LDA gives Li2Pb (space group Fd-3m) a lowest Γ-point phonon frequency excluding acoustic modes (imaginary reported as negative) of -78.86 cm-1.